First-principles data

Task: estimate the r²SCAN-D4//ωB97X-D3(BJ) result for gaseous Nb(NMe2)2⁺ (triplet, cation of: bis(dimethylamido)niobium) (remark: the singlet is spin-contaminated, so the true gap is probably about twice this).
Answer: electronic energy of the singlet relative to the triplet 0.27 eV